Within r2SCAN+rVV10, Zr(NMe2)4 adsorbed on bare bixbyite Y2O3(111) (non-dissociative adsorption, θ = 0.52 nm⁻²) is found to have a shortest interfacial N-Y bond, adsorbate N to substrate Y of 2.48 Å, a shortest interfacial Zr-O bond, adsorbate Zr to substrate O of 2.05 Å, a largest Δd(Zr-N) on adsorption of 0.256 Å, a largest Δd(C-H) on adsorption of 0.022 Å and a largest Δd(C-N) on adsorption of -0.021 Å.